{"compound": "hafnium zirconium oxide HfZrO4", "space_group": "P2_1, monoclinic", "system": "Pt_Zr center, alloy with an ordered atomic arrangement", "method": "r²SCAN", "remark": "this charge state isn't settled", "Bader charge of the Pt atom in charge state +4 [e]": 1.94}